[a learned potential, quasi-harmonic to first order, on a structure that the potential relaxed and DFT didn't] T2 phase W5SiB2: MLIP-predicted c-axis CTE at 300 K = 8.2 ppm/K
[a learned potential, quasi-harmonic to first order, on a structure that the potential relaxed and DFT didn't] Ca4Pd7Ge6 (Im-3m): MLIP-predicted c-axis CTE at 300 K = 16.3 ppm/K
[a learned potential, quasi-harmonic to first order, on a structure that the potential relaxed and DFT didn't] LaCo4B4 (P4_2/n): MLIP-predicted c-axis CTE at 300 K = 5.7 ppm/K
[a learned potential, quasi-harmonic to first order, on a structure that the potential relaxed and DFT didn't] Co8Al3B6 (Cmmm): MLIP-predicted c-axis CTE at 300 K = 7.8 ppm/K